Calculated properties

| Compound | Symmetry | Functional | Result |
|---|---|---|---|
| InScSr2Te4 | P2/m, No. 10 | DFT (r2SCAN) | Voigt–Reuss–Hill shear modulus 22.84 GPa; E_VRH 56.50 GPa; ν_VRH 0.237; speed of sound (longitudinal, polycrystalline) 3.576 km s⁻¹; polycrystalline transverse sound velocity 2.100 km s⁻¹; Debye temperature from elastic wave velocities 214.2 K |
| Ir4Co | R-3m | MACE-MPA-0 (machine-learned potential) | Voigt–Reuss–Hill shear modulus 191.6 GPa; E_VRH 488.1 GPa; elastic stiffness coefficient c11 679.3 GPa; elastic stiffness coefficient c12 254.5 GPa; elastic stiffness coefficient c13 198.2 GPa; elastic stiffness coefficient c33 594.1 GPa |